According to transition-state theory on rev-vdW-DF2//r2SCAN+rVV10, the etch step (*Si)2(*SiBr)SiBr + NH3(g) → (*Si)2(*SiBr)Si(NH2) + HBr(g) (NH3 replacing Br) on Si(100)-(2×1), with one Br on each dimer atom (1.18 nm² cell) (remark: r2SCAN+rVV10 missed its lab check on barriers; the products lie above the transition state) has a log10 reaction rate (s⁻¹ per free site, from gas, 1 Torr, 25 °C) of -0.7, a log10 reaction rate (s⁻¹ per free site, from gas, 1 Torr, 250 °C) of 0.6, a log10 reaction rate (s⁻¹ per free site, from gas, 1 Torr, 600 °C) of 1.4, a log10(k/s⁻¹) for barrier crossing from the adsorbed state at 25 °C of 5.3 and a log10(k/s⁻¹) for barrier crossing from the adsorbed state at 250 °C of 7.3.
According to transition-state theory on rev-vdW-DF2//r2SCAN+rVV10, the reaction N-InMe(NH2)* + NH3 → N-In(NH2)2* + CH4 (co-reactant's ligand exchange; following N-H* + InMe3 → N-InMe2* + CH4 and then N-InMe2* + NH3 → N-InMe(NH2)* + CH4; the grafted In is bonded to one N and two NH2 of the surface) on β-Si3N4(0001) (NH2: 6.0/nm², NH: 6.0/nm²) (periodic cell with a 1.50 nm² cross section) (remark: r2SCAN+rVV10 missed its lab check on barriers) has a log10 reaction rate (s⁻¹ per free site, from the gas, 1 Torr, 100 °C) of -12.4, a log10 reaction rate (s⁻¹ per free site, from the gas, 1 Torr, 200 °C) of -9.3, a log10 reaction rate (s⁻¹ per free site, from the gas, 1 Torr, 300 °C) of -7.2, a log10 reaction rate (s⁻¹ per free site, from the gas, 1 Torr, 400 °C) of -5.7, a log10(k/s⁻¹) from the adsorbed state at 100 °C of -6.6 and a log10(k/s⁻¹) from the adsorbed state at 200 °C of -2.6.
According to transition-state theory on RPBE//r2SCAN+rVV10, the etch step (*GeH)(*Si)2Si(OH) + HF(g) → (*GeH)(*Si)SiF(OH) + *SiH (HF breaking the Si-Si back bond) on Si0.5Ge0.5(100), with OH on each dimer's Si and H on its Ge, on alternate sides of the row (at a site where one Si atom starts bonded to O at 1.66, Si at 2.35, Si at 2.37, Ge at 2.47 Å, 1.22 nm² cell) (remark: r2SCAN+rVV10 missed its lab check on barriers; one random arrangement of the alloy) has a log10 of the rate per empty site in s⁻¹ for gas-phase reactant at 1 Torr crossing the barrier at 25 °C of -19.4, a log10 of the rate per empty site in s⁻¹ for gas-phase reactant at 1 Torr crossing the barrier at 250 °C of -9.9, a log10 of the rate per empty site in s⁻¹ for gas-phase reactant at 1 Torr crossing the barrier at 600 °C of -4.7, a log10(k/s⁻¹) from the adsorbed state at 25 °C of -13.8 and a log10(k/s⁻¹) from the adsorbed state at 250 °C of -2.4.
According to transition-state theory on ωB97M-V//r2SCAN+rVV10, the etch step (*Ge)3GeF + MeOH(g) → (*Ge)3Ge(OCH3) + HF(g) (MeOH replacing F) on mono-F-terminated Ge(111), one F per top-layer Ge (lateral cell area of 1.25 nm²) (remark: r2SCAN+rVV10 missed its lab check on barriers; the products lie above the transition state) has a log10 of the rate per empty site in s⁻¹ for gas-phase reactant at 1 Torr crossing the barrier at 25 °C of 3.4, a log10 of the rate per empty site in s⁻¹ for gas-phase reactant at 1 Torr crossing the barrier at 250 °C of 2.2, a log10 of the rate per empty site in s⁻¹ for gas-phase reactant at 1 Torr crossing the barrier at 600 °C of 1.8, a log10(k/s⁻¹) from the adsorbed state at 25 °C of 4.6, a log10(k/s⁻¹) from the adsorbed state at 250 °C of 8.0 and a log10(k/s⁻¹) from the adsorbed state at 600 °C of 9.8.
According to transition-state theory on r2SCAN+rVV10, the etch step (*O)2SiF2 + ClF3(g) → (*O)SiF3 + *OClF2 (ClF3 breaking the Si-O back bond) on a-SiO2 with 4.1 F atoms/nm² (at the silicon atom that originally has 1.56 and 1.58 Å Si-F bonds and 1.60 and 1.61 Å Si-O bonds, losing the 1.61 Å bond, 1.45 nm² per cell) (remark: this method missed its lab check on barriers; a lower path may exist; one patch of a glass that a learned potential made; one site of one small amorphous model; the surface is metastable, as it has a lower form) has a log10 reaction rate (s⁻¹ per free site, from gas, 1 Torr, 25 °C) of -6.6, a log10 reaction rate (s⁻¹ per free site, from gas, 1 Torr, 250 °C) of -3.5, a log10 reaction rate (s⁻¹ per free site, from gas, 1 Torr, 600 °C) of -1.7, a log10(k/s⁻¹) for barrier crossing from the adsorbed state at 25 °C of -3.5, a log10(k/s⁻¹) for barrier crossing from the adsorbed state at 250 °C of 3.0 and a log10(k/s⁻¹) for barrier crossing from the adsorbed state at 600 °C of 6.5.
According to transition-state theory on RPBE//r2SCAN+rVV10, the etch step CH3Cl(g) → CH3 (on 1 O) + Cl (on 1 Al), with the surface's O-Al and O-Al formed (CH3Cl breaking its C-Cl bond) on bare α-Al2O3(0001) (1.37 nm² cell) (remark: not checked against measurements) has a log10 of the rate per empty site in s⁻¹ for gas-phase reactant at 1 Torr crossing the barrier at 250 °C of -8.2, a log10 of the rate per empty site in s⁻¹ for gas-phase reactant at 1 Torr crossing the barrier at 600 °C of -4.2, a log10(k/s⁻¹) from the adsorbed state at 25 °C of -9.1, a log10(k/s⁻¹) from the adsorbed state at 250 °C of -0.1 and a log10(k/s⁻¹) from the adsorbed state at 600 °C of 4.7.
According to transition-state theory on rev-vdW-DF2//r2SCAN+rVV10, the ligand transfer F* + SiCl2(CH3)2 → Cl* + SiFCl(CH3)2, which hands Cl to a top Ca atom (originally bonded to 7 F) on CaF2(111) (1.52 nm² cell) (remark: r2SCAN+rVV10 missed its lab check on barriers; a lower path may exist) has a log10 of the rate per empty site in s⁻¹ for gas-phase reactant at 1 Torr crossing the barrier at 150 °C of -3.4, a log10 of the rate per empty site in s⁻¹ for gas-phase reactant at 1 Torr crossing the barrier at 250 °C of -2.8, a log10 of the rate per empty site in s⁻¹ for gas-phase reactant at 1 Torr crossing the barrier at 350 °C of -2.3, a log10(k/s⁻¹) from the adsorbed state at 150 °C of 4.9, a log10(k/s⁻¹) from the adsorbed state at 250 °C of 6.2 and a log10(k/s⁻¹) from the adsorbed state at 350 °C of 7.1.
At the transition-state theory on r2SCAN+rVV10 level, the ligand transfer Cl* + H(Me2amd) → Me2amd* + HCl (Me2amd = N,N'-dimethylacetamidinate), which hands Me2amd to a top La atom (originally bonded to 8 Cl) on LaCl3(10-10) (1.96 nm² cell) (remark: this method missed its lab check on barriers; a lower path may exist; the products lie above the transition state) shows a log10 of the rate per empty site in s⁻¹ for gas-phase reactant at 1 Torr crossing the barrier at 350 °C of -2.8, a log10(k/s⁻¹) from the adsorbed state at 150 °C of -7.2, a log10(k/s⁻¹) from the adsorbed state at 250 °C of -3.3 and a log10(k/s⁻¹) from the adsorbed state at 350 °C of -0.7.